Calculated properties

MoBr4 on the (110) surface of molybdenum precovered with 5.3 iodine atoms per nm², surface cell area 1.12 nm² / rev-vdW-DF2 (remark: this method missed its lab check on clean surfaces; the layer rearranges into a higher form than its reference, and a lower one may exist; an adsorbed state may be short-lived; it may split as it lands) / weakening of adsorption relative to the clean surface (positive if weaker) 3.18 eV
SiH3SiH2 adsorbed on Ru(0001) precovered with 11.8 O per nm², 1.02 nm² cell / r2SCAN+rVV10//rev-vdW-DF2 (remark: the same calculation in rev-vdW-DF2 missed its lab check on clean surfaces; an adsorbate has partly split; an adsorbed state may be short-lived) / weakening of adsorption relative to the clean surface (positive if weaker) 3.98 eV